PBE+D3(BJ) run on AlGaCl₆ in C2, two-dimensional crystal, 2 layers thick (remark: doubtful) finished: conduction-band effective mass = 1.21 m0
LDA run on Sn2SSe in Pmn21, (100) surface, 8.2 Å film finished: ionization potential (IP) = 5.25 eV
PBE run on TaMo₄ in Fmmm, (010) surface plane, 6.8 Å thick layer finished: theoretical electronic band gap = 0.00 eV
PET-OMat-S (machine-learned potential) run on SnSSe in Cm, substitutional Sb on the Se site (site 4 of 4), substituted fraction x = 1/8 (remark: doubtful: it includes the strain energy of another functional's geometry) finished: ΔE_sub = 1.65 eV
PBE run on TaNb₂ in Fmmm, (001) surface plane, 14.0 Å thick layer finished: vacuum work function = 4.53 eV
PBEsol run on InBP₂ in R3m, neutral B-on-P antisite defect (4-fold site), supercell of 28 atoms finished: density of states N(E) averaged over approximately EF ± 0.4 eV = 0.162 states/eV per atom
revPBE run on TiRhCoAl in P4mm (remark: doubtful: it includes the strain energy of another functional's geometry) finished: E_f = -0.70 eV per atom
PET-OMAD-S (machine-learned potential) run on tungstenite (WS₂) in P6₃/mmc (remark: doubtful: it includes the strain energy of another functional's geometry) finished: E_f = -0.91 eV per atom; vs expt.: formation enthalpy -259.41 kJ/mol (298 K)
PBEsol run on InGaS₂, substitutional Ge on the Ga site in a sheet, doped with 11.1% germanium (remark: doubtful) finished: net spin magnetization integrated over the cell = 0.500 Bohr magnetons, largest local spin magnetic moment μ_spin = 0.070 Bohr magnetons
PBEsol+D3(BJ) run on Zn6S2Se3Te in P3m1, Sb substituting for Se (site 1 of 3), 1 in 9 (remark: doubtful: it includes the strain energy of another functional's geometry) finished: ΔE_sub = 2.39 eV
LDA run on rock-salt ThN, (001) surface plane, 12.8 Å thick layer finished: E_surf = 1.46 J/m²
PBE run on Li2InGa2As in P3m1, Si substituting for Ga (next to 1 As, 3 In and 3 Li), 1 in 12 finished: density of states N(E) averaged over approximately EF ± 0.4 eV = 0.266 states/eV per atom
revTPSS run on TiSnS₄ in Imma, (110) surface plane, 10.0 Å thick layer finished: theoretical minimum direct band gap = 0.968 eV
r²SCAN+SOC run on ThGe₂ in I4₁/amd finished: density of states N(E) averaged over approximately EF ± 0.2 eV = 0.516 states/eV per atom
r2SCAN run on SnSi₃ in P2/m finished: unit-cell parameter a = 5.720 Å, b-axis lattice constant = 4.038 Å, length of lattice vector c = 8.067 Å, crystallographic density Dx = 3.618 g/cc, mean nearest-neighbour (NN) spacing = 2.418 Å, interaxial angle β in the conventional cell = 90.24 deg
LDA run on HYO₂ in Pmn2₁ finished: E_f = -2.98 eV per atom
PBEsol run on RuPdZnPb in P4mm, (110) surface plane, 9.1 Å thick layer finished: mean nearest-neighbour (NN) spacing = 2.633 Å, slab thickness between the outermost nuclei = 7.612 Å, smallest interatomic separation = 2.576 Å
PET-OMat-S (machine-learned potential) run on ScIn₃N₄ in Pm3̄m finished: E_f = -0.26 eV per atom
SevenNet-0 (machine-learned potential) run on HfTaSi in Pnma, neutral Ta-on-Hf antisite defect, vs. pure elements, 24 atoms/cell finished: E_f = 0.50 eV
r2SCAN run on YLuS3 in R32 finished: theoretical electronic band gap = 2.86 eV
PET-MAD-S 1.6 (machine-learned potential) run on Ta₂Nb₃N₅ in Amm2 finished: softest optical mode frequency at q = 0 (negative if unstable) = 149.3 1/cm
r²SCAN+rVV10 run on rucklidgeite (PbBi₂Te₄) finished: theoretical minimum direct band gap = 0.682 eV
rVV10 run on TaWMo2Se8 in Pmm2, neutral Mo vacancy (site 2 of 2), 24-atom cell, from the pure elements (remark: doubtful: it includes the strain energy of another functional's geometry) finished: E_f = 4.41 eV
HSE06@PBE run on wurtzite AlN in P6₃mc, (112̄0) surface plane, 9.3 Å thick layer finished: theoretical minimum direct band gap = 4.294 eV; vs expt.: bulk AlN (wurtzite, P63mc): band gap 6.2 eV (300 K, direct)
MACE-MPA-0 (machine-learned potential) run on Na₅C₃N₆ in Im3̄m, neutral Na-site vacancy (site 2 of 2), vs. pure elements, 28 atoms/cell finished: E_f = 2.62 eV
PBE run on vacancy-ordered double perovskite Rb₂TiCl₆ in Fm3̄m, substitutional W on the Ti site, substituted fraction x = 1/4 finished: unit-cell parameter a = 10.24 Å, mean dopant–neighbour distance over the 6 closest atoms = 2.388 Å, volumetric strain based on volume per atom = 0.159 %
PBE run on TaWCN in Pmm2, Bi substituting for Ta, 12.5% Bi finished: density of states N(E) averaged over approximately EF ± 0.4 eV = 0.177 states/eV per atom
LDA run on HgS in P63mc, (10-10) surface, 7.2 Å film finished: ionization potential (IP) = 4.97 eV; vs expt.: HgS (phase not stated): ionisation energy 5.9 eV (photoelectric threshold)
PBE run on ε-Hf₃N₂, neutral Hf-site vacancy (3-fold site), supercell of 35 atoms finished: average displacement of first-nearest-neighbor atoms away from the defect site = 0.081 Å, maximum atomic displacement in the host lattice = 0.082 Å
PBE run on Cd₂Mn₃O₈ in P6₃mc, substitutional F on the O site (next to 3 Mn), substituted fraction x = 1/16 finished: ΔE_sub = -0.56 eV
LDA run on LiBiSeTe in Pmn2₁, (100) surface plane, 8.9 Å thick layer finished: ionization potential (IP) = 5.12 eV
r2SCAN run on SnGeSiN₄ in Pm, neutral Sn-site vacancy (site 1 of 2), vs. pure elements, 28 atoms/cell (remark: doubtful: it includes the strain energy of another functional's geometry) finished: E_f = 7.06 eV